Calculated properties

YbAu3 in Pmmn, (100) surface, 7.4 Å film by r²SCAN -> surface energy 0.88 J/m²
Ni3Cu2 (10-11) in R-3m, film 4.3 angstroms in thickness by r²SCAN -> surface energy 2.20 J/m²
GdCuIn (10-10) in P-62m, film 12.8 angstroms in thickness by MACE-MPA-0 (machine-learned potential) -> surface energy 1.14 J/m²
Ag5Al in P-3m1, (11-20) surface, 8.7 Å film by rev-vdW-DF2 (remark: doubtful: it includes the strain energy of another functional's geometry) -> surface energy 1.16 J/m²